First-principles data

HSE06 predicts that lanthanum gallium titanium oxide (La8Ga2Ti2O19) (space group Pm, #6) has a computed smallest direct gap of 4.19 eV and a computed energy gap including spin-orbit interaction of 3.95 eV.

r2SCAN predicts that Zr3Pd2CuZn3 (space group P-62m) has an average Bader charge of Zr of 1.62 e, an average Bader charge of Pd of -1.63 e, an average Bader charge of Cu of -0.73 e and an average Bader charge of Zn of -0.30 e.

r2SCAN gives Sr3In2(PO4)4 (space group P21/c, #14) an average QTAIM atomic volume of Sr of 18.0 Å^3, an average QTAIM atomic volume of In of 11.5 Å^3, an average QTAIM atomic volume of P of 2.8 Å^3 and an average QTAIM atomic volume of O of 15.6 Å^3.

HSE06 gives HfCr6Ga6 (space group Imm2) a computed band gap Eg of 0.0 eV.

r2SCAN+U predicts that silver manganese oxide (Ag3MnO4) (space group C2/m, #12) has an Ag 4d electron count per atom (filled states) of 9.7, an Ag 4d-band center vs. EF (occupied states) of -3.25 eV, a Mn 3d electron count per atom (filled states) of 4.8, a Mn 3d-band center vs. EF (occupied states) of -4.66 eV, an O 2p electron count per atom (filled states) of 5.0 and an O 2p-band center vs. EF (occupied states) of -3.75 eV.

r2SCAN+U+rVV10 predicts that titanium dibromide (TiBr2) (space group P63mc, #186) has an average electron effective mass of 4.10 m_0.

r2SCAN+rVV10 gives C4H8AgN3S (space group P21/m, #11) an average electron effective mass of 5.10 m_0.

r2SCAN predicts that the Sr-Zn-Al compound Sr2Zn3Al5 (space group Ibam, #72) has an interband ε2 at 0.5 eV of 33, an interband ε2 at 0.75 eV of 23, an interband ε2 at 1 eV of 14, an interband ε2 at 1.25 eV of 12, an interband ε2 at 1.5 eV of 20 and an interband ε2 at 2 eV of 23.